DFT results

triclinic Sc2Hf2N3 (P-1), V_Hf[0] defect, simulation box of 28 atoms
functional: BLYP
density of electronic states g(E) within roughly 0.4 eV on either side of the Fermi level: 0.354 states/eV per atom

Ti2TaMo3 (P3m1), (11-20) surface, 6.8 Å film
functional: HSE06
remark: doubtful: it includes the strain energy of another functional's geometry
surface energy: 2.64 J m-2

monoclinic Ac2CoCuO6 (C2/m), V_O[0] defect (site 1 of 2), simulation box of 40 atoms
functional: PBEsol
remark: doubtful
net μ_spin per cell: 4.537 μ_B

monoclinic CoPdAu2Sn4(010) slab (C2/m), film 4.1 angstroms in thickness
functional: r2SCAN
remark: doubtful
density of electronic states g(E) within roughly 0.2 eV on either side of the Fermi level: 0.533 states/eV per atom